| formula | space group | functional | result |
|---|---|---|---|
| orthorhombic La₄P₃S | Cmmm, No. 65 | r2SCAN+rVV10 | ⟨V_Bader⟩(La) 22.4 Å³; ⟨V_Bader⟩(P) 32.3 Å³; ⟨V_Bader⟩(S) 29.8 Å³ |
| cubic GaZrAu₂ | Fm3̄m, No. 225 | r2SCAN | ⟨V_Bader⟩(Au) 22.2 Å³; ⟨V_Bader⟩(Zr) 13.3 Å³; ⟨V_Bader⟩(Ga) 14.8 Å³ |
| Mn2RhIr | I4/mmm | r2SCAN | ⟨V_Bader⟩(Mn) 10.0 Å³; ⟨V_Bader⟩(Rh) 15.8 Å³; ⟨V_Bader⟩(Ir) 18.4 Å³ |
| monoclinic Cd₄SiS₆ | Cc, No. 9 | r2SCAN | ⟨V_Bader⟩(Cd) 19.4 Å³; ⟨V_Bader⟩(Si) 5.4 Å³; ⟨V_Bader⟩(S) 29.1 Å³ |
| rhombohedral Sn₂Ni₄MgY | R3̄m, No. 166 | r2SCAN | ⟨V_Bader⟩(Y) 15.1 Å³; ⟨V_Bader⟩(Mg) 5.2 Å³; ⟨V_Bader⟩(Ni) 16.6 Å³; ⟨V_Bader⟩(Sn) 20.8 Å³ |
| cubic MoTaBa₂O₆ | Fm3̄m, No. 225 | r2SCAN+U | ⟨V_Bader⟩(Ba) 21.5 Å³; ⟨V_Bader⟩(Ta) 8.9 Å³; ⟨V_Bader⟩(Mo) 11.8 Å³; ⟨V_Bader⟩(O) 12.6 Å³ |
| La3Sc | I4/mmm | r2SCAN | ⟨V_Bader⟩(La) 35.5 Å³; ⟨V_Bader⟩(Sc) 27.5 Å³ |
| KLiBr2 | Cmcm | r2SCAN+rVV10 | ⟨V_Bader⟩(K) 21.8 Å³; ⟨V_Bader⟩(Li) 3.8 Å³; ⟨V_Bader⟩(Br) 44.4 Å³ |
| monoclinic ScCuTlCl₆ | C2, No. 5 | r2SCAN+U+rVV10 | ⟨V_Bader⟩(Tl) 31.8 Å³; ⟨V_Bader⟩(Cu) 10.9 Å³; ⟨V_Bader⟩(Sc) 9.7 Å³; ⟨V_Bader⟩(Cl) 30.9 Å³ |
| tetragonal IrBa₂N | I4̄2d, No. 122 | r2SCAN+rVV10 | ⟨V_Bader⟩(Ba) 37.1 Å³; ⟨V_Bader⟩(Ir) 33.3 Å³; ⟨V_Bader⟩(N) 12.7 Å³ |
| hexagonal CaNaI₃ | P6̄c2, No. 188 | r2SCAN+rVV10 | ⟨V_Bader⟩(Na) 10.2 Å³; ⟨V_Bader⟩(Ca) 14.5 Å³; ⟨V_Bader⟩(I) 54.2 Å³ |
| orthorhombic Pd₅Mg₂Si | Pbam, No. 55 | r2SCAN | ⟨V_Bader⟩(Mg) 5.2 Å³; ⟨V_Bader⟩(Pd) 18.9 Å³; ⟨V_Bader⟩(Si) 12.0 Å³ |